DFT results

## SrRu₂As₂ (100) in I4/mmm, 4.2 Å film
PBE results
remark: doubtful: it includes the strain energy of another functional's geometry
surface energy: 1.3 J/m²

## TiIrO4 in Cmmm, (010) surface, 12.9 Å film
SevenNet-l3i5 (machine-learned potential) results
surface energy: 0.7 J/m²